Ba2AuO2Cl (space group R-3m), biaxial ε∥ = +1%, (11-20) plane | r2SCAN | total energy per atom referenced to zero strain 1.020 meV/atom | mean in-plane normal stress in the tension-positive convention 0.624 GPa
Y2In2AlN5 (space group R-3m), +4.5% shear strain between [0001] and [11-20] | r2SCAN | total energy per atom referenced to zero strain 7.281 meV/atom | τ 4.130 GPa
AlBP2 (space group Pmn2_1), uniaxial strain ∥ [100]: +0.75% | r2SCAN | total energy per atom referenced to zero strain 0.552 meV/atom | tension-positive uniaxial stress 1.557 GPa
GeS2 (space group I-42d), biaxial ε∥ = +2.4%, (110) plane | AM05 | total energy per atom referenced to zero strain 3.295 meV/atom | mean in-plane normal stress in the tension-positive convention 0.894 GPa
C16 Zr2Ni (space group I4/mcm), +2.25% uniaxial strain along [110] | PET-OMat-S (machine-learned potential) | total energy per atom referenced to zero strain 0.476 meV/atom | tension-positive uniaxial stress 0.390 GPa
ZrGeO4 (space group I4_1/a), +1.6% equibiaxial strain in (100), other strain components zero | r2SCAN | total energy per atom referenced to zero strain 8.142 meV/atom | mean in-plane normal stress in the tension-positive convention 7.466 GPa
Lu2BiSbO6 (space group R3), biaxial ε∥ = +1%, (0001) plane | MS-B86bl (remark: doubtful) | total energy per atom referenced to zero strain 1.925 meV/atom | mean in-plane normal stress in the tension-positive convention 1.959 GPa
NbAs (space group I4_1md), biaxial ε∥ = +2%, (110) plane | vdW-DF3-opt2 | total energy per atom referenced to zero strain 15.56 meV/atom | mean in-plane normal stress in the tension-positive convention 7.117 GPa
Ti2Pt2GeSi (space group R3m), -0.75% uniaxial strain along [0001] | r2SCAN | total energy per atom referenced to zero strain 0.772 meV/atom | tension-positive uniaxial stress -1.823 GPa
SrPbSn2O6 (space group R3), uniaxial strain ∥ [0001]: -1.6% | SevenNet-0 (machine-learned potential) | total energy per atom referenced to zero strain 0.885 meV/atom | tension-positive uniaxial stress -1.149 GPa
Hf2S3Se (space group Pm), -2.25% biaxial strain in the (100) plane, other dimensions held | PET-MAD-S 1.6+D3(BJ) (machine-learned potential) | total energy per atom referenced to zero strain 11.85 meV/atom | mean in-plane normal stress in the tension-positive convention -3.816 GPa
Ga2Al4PNAs4 (space group Cm), [001], [010] shear strain component = +3% | r2SCAN | total energy per atom referenced to zero strain 3.214 meV/atom | τ 1.719 GPa